First-principles data

MoN (P3m1), Sc substituting for Mo, 1 in 18 by r2SCAN+SOC => substitution energy E_sub -3.80 eV